tetragonal Fr₂CuF₅ (P4/mmm)
functional: r2SCAN+D4
density of states within about 0.4 eV of the Fermi energy: 0.246 states/eV per atom
near-EF spin polarization: 48.73 %

orthorhombic InGa₂NAs₂ (Imm2)
functional: AM05
density of states within about 0.4 eV of the Fermi energy: 0.094 states/eV per atom

trigonal Pd₂Si (P31m)
functional: DFT-r2SCAN
density of states within about 0.4 eV of the Fermi energy: 0.212 states/eV per atom

Hf3RhCu2Al3 (P31m), neutral Al-on-Cu antisite, 54-atom cell
functional: r2SCAN-L
density of states within about 0.4 eV of the Fermi energy: 0.566 states/eV per atom

tetragonal TiTaV₂Ge₂ (P4mm), Sc substitutional on Ta, 1 of 4 replaced
functional: DFT (LDA)
density of states within about 0.4 eV of the Fermi energy: 0.546 states/eV per atom

hexagonal ScAg₃Al₂ (P6₃/mmc)
functional: DFT-r2SCAN
density of states within about 0.4 eV of the Fermi energy: 0.417 states/eV per atom

BaMg11Zn (P-1)
functional: DFT-PBEsol
density of states within about 0.4 eV of the Fermi energy: 0.466 states/eV per atom

trigonal In₃B₃P₅As (P3m1), Si substitutional on B (next to 3 As and 1 P), 1 of 9 replaced
functional: DFT-HSE06
density of states within about 0.4 eV of the Fermi energy: 0.061 states/eV per atom

hexagonal MnNiP (P6̄2m), Pt substitutional on Ni, doped with 11.1% platinum
functional: DFT-PBEsol
density of states within about 0.4 eV of the Fermi energy: 0.627 states/eV per atom
near-EF spin polarization: -47.82 %
net μ_spin per cell: 20.33 Bohr magnetons
largest atomic spin magnetic moment: 2.354 Bohr magnetons

cubic K₂LiNiF₆ (Fm3̄m)
functional: DFT-r2SCAN
remark: doubtful: the cell isn't fully relaxed
density of states within about 0.4 eV of the Fermi energy: 0.257 states/eV per atom
near-EF spin polarization: 99.54 %
largest atomic spin magnetic moment: 0.969 Bohr magnetons

triclinic SbN₂Te₂ (P1̄)
functional: rVV10
remark: doubtful: a reported test of magnetic order or of stability may not show what is said of it
density of states within about 0.4 eV of the Fermi energy: 0.485 states/eV per atom

tetragonal Mg₁₂AuIn₃ (P4/mmm), neutral vacant Mg site (site 2 of 5), 32-atom supercell
functional: DFT-r2SCAN
remark: doubtful
density of states within about 0.4 eV of the Fermi energy: 0.407 states/eV per atom

TaMo3Se4Te4 (P1), neutral Se vacancy (site 2 of 4), 24-atom cell
functional: rVV10
remark: doubtful: it relaxed to a cell whose proportions differ from the given one's by over 8%
density of states within about 0.4 eV of the Fermi energy: 0.195 states/eV per atom

trigonal Ca₉Bi₃N₂ (P3̄m1)
functional: DFT-PBEsol
density of states within about 0.4 eV of the Fermi energy: 0.396 states/eV per atom

Ta5Nb2C7 (R-3m)
functional: rMS-RPBEl
density of states within about 0.4 eV of the Fermi energy: 0.316 states/eV per atom

monoclinic InAl₂N₂As (Cm)
functional: DFT-PBEsol
density of states within about 0.4 eV of the Fermi energy: 0.065 states/eV per atom